Computed values

Calculations on a substitutional Na impurity (Na_Au) in fcc Au (site fraction 1/27) with hybrid DFT (HSE06) yield a substitution energy of -0.68 eV.
Calculations on a Ga-on-Ge substitution (Ga_Ge) in HfCoGe in P4/nmm, #129 (site fraction 1/8) with hybrid DFT (HSE06) yield a substitution energy of 0.59 eV.